Simulation summary

Crystal & System & Method & Remark & Change in adsorption energy from the clean surface (positive if weaker) [eV] \\
\hline
MoOCl4 on Zn/Mo(110) at an Zn precoverage of 14.3 atoms/nm² & supercell area of 1.12 nm² & rev-vdW-DF2 & this method missed its lab check on clean surfaces; an adsorbed state may be short-lived; it may split as it lands; it binds differently on the clean surface & 3.59 \\
CH3O adsorbed on Ru(0001) precovered with 1.3 (EtCp) per nm² & 1.59 nm² cell & r²SCAN+rVV10//rev-vdW-DF2 & the same calculation in rev-vdW-DF2 missed its lab check on clean surfaces; the clean surface's cell may differ in width & 0.13 \\
Rh(acac)(cod) adsorbed on Rh(111) precovered with 10.2 Si per nm² & 1.57 nm² cell, acac: acetylacetonate, cod: 1,5-cyclooctadiene & r²SCAN+rVV10//rev-vdW-DF2 & the same calculation in rev-vdW-DF2 missed its lab check on clean surfaces; a bond is so stretched that an adsorbate may be little more than its pieces; an adsorbed state may be short-lived; the slab's lower magnetic state isn't used; it binds differently on the clean surface & -0.91 \\
Ir(MeCp)(chd) adsorbed on Ir(111) precovered with 3.7 NH per nm² & 1.61 nm² cell, chd: 1,3-cyclohexadiene & optB88-vdW//rev-vdW-DF2 & the same calculation in rev-vdW-DF2 missed its lab check on clean surfaces; the search may have missed a lower arrangement of the layer; it binds differently on the clean surface & 0.13 \\